With HSE06, we obtain for NbSbO5 [C2/c, #15] a theoretical bandgap of 3.88 eV.

With HSE06, we obtain for Sc2(SO4)3 [R-3, #148] a theoretical bandgap of 6.71 eV.

With HSE06, we obtain for BaCaAlF7 [P2/c] a theoretical bandgap of 9.50 eV.

With GGA-PBEsol, we obtain for AuSi [Cmcm, #63] a theoretical bandgap of 0.00 eV.